We ran DFT (r2SCAN) on Eu₃(BO₃)₂ [C2/c, monoclinic] and found that its net magnetic moment is 1.91 μB per atom. We ran r²SCAN+U+rVV10 on MnH₂F₆ [C2/c, monoclinic] and found that its net magnetic moment is 0.33 μB per atom. When Rb3NpBr6 [P21/c] is calculated with r²SCAN+U, the net magnetic moment is 0.40 μB per atom. When Zr3Ni2Ga6 [Pmmn] is calculated with DFT (r2SCAN), the net magnetic moment is 0.00 μB per atom. When Na3CeSb2S6 [C2/m] is calculated with DFT (r2SCAN), the net magnetic moment is 0.08 μB per atom. When FeNi [P4/nmm, tetragonal] is calculated with DFT (r2SCAN), the net magnetic moment is 1.71 μB per atom. In the lab, Fe0.5Ni0.5 (alloy, Fm-3m) shows a saturation moment per atom of 1.56 μB (single crystal, 300 K, disordered, volume magnetization). When Tl3Pb2USe6 [C2/m] is calculated with r²SCAN+rVV10, the net magnetic moment is 0.00 μB per atom. We ran DFT (r2SCAN) on B19 TiAu and found that its net magnetic moment is 0.00 μB per atom.